According to MACE-MPA-0 (machine-learned potential), NaGaGeO4 (space group I-4) has an elastic stiffness coefficient c44 of 32.64 GPa, a Poisson's ratio (Voigt–Reuss–Hill average) of 0.278, a polycrystalline longitudinal elastic wave velocity vl of 4.728 km/s, an aggregate shear-wave velocity VS of 2.623 km/s and an elastic-constant Debye temperature TD of 351.9 K.
According to SevenNet-l3i5 (machine-learned potential), ScPt6Ga (space group P4/mmm) has an elastic stiffness coefficient c44 of 68.21 GPa, a Poisson's ratio (Voigt–Reuss–Hill average) of 0.356, a polycrystalline longitudinal elastic wave velocity vl of 4.100 km/s, an aggregate shear-wave velocity VS of 1.936 km/s and an elastic-constant Debye temperature TD of 258.8 K.
According to PET-OMat-S (machine-learned potential), Cr3Te4 (space group R-3) has an elastic stiffness coefficient c44 of 24.77 GPa, a Poisson's ratio (Voigt–Reuss–Hill average) of 0.308, a polycrystalline longitudinal elastic wave velocity vl of 3.020 km/s, an aggregate shear-wave velocity VS of 1.589 km/s and an elastic-constant Debye temperature TD of 186.4 K.
At the Stillinger-Weber (force field) level, Hg3Zn5S6Te2 (space group P3m1) shows an elastic stiffness coefficient c44 of 24.00 GPa, a Poisson's ratio (Voigt–Reuss–Hill average) of 0.345, a polycrystalline longitudinal elastic wave velocity vl of 4.670 km/s, an aggregate shear-wave velocity VS of 2.272 km/s and an elastic-constant Debye temperature TD of 263.9 K.
At the PET-OMat-S (machine-learned potential) level, zinc zirconate (space group R3c) shows an elastic stiffness coefficient c44 of 55.48 GPa, a Poisson's ratio (Voigt–Reuss–Hill average) of 0.309, a polycrystalline longitudinal elastic wave velocity vl of 6.286 km/s, an aggregate shear-wave velocity VS of 3.307 km/s and an elastic-constant Debye temperature TD of 479.8 K.
At the SevenNet-0 (machine-learned potential) level, NaSc2SbO6 (space group R3) shows an elastic stiffness coefficient c44 of 50.98 GPa, a Poisson's ratio (Voigt–Reuss–Hill average) of 0.301, a polycrystalline longitudinal elastic wave velocity vl of 6.632 km/s, an aggregate shear-wave velocity VS of 3.537 km/s and an elastic-constant Debye temperature TD of 506.4 K.
According to CHGNet 0.3.0 (machine-learned potential), Ca2CoZnO2S2 (space group P3m1) has an elastic stiffness coefficient c44 of 16.73 GPa, a Poisson's ratio (Voigt–Reuss–Hill average) of 0.364, a polycrystalline longitudinal elastic wave velocity vl of 4.680 km/s, an aggregate shear-wave velocity VS of 2.165 km/s and an elastic-constant Debye temperature TD of 280.8 K.
At the HSE06 level, HfNb2N (space group P4/nmm) shows an elastic stiffness coefficient c44 of 51.40 GPa, a Poisson's ratio (Voigt–Reuss–Hill average) of 0.355, a polycrystalline longitudinal elastic wave velocity vl of 5.376 km/s, an aggregate shear-wave velocity VS of 2.549 km/s and an elastic-constant Debye temperature TD of 346.0 K.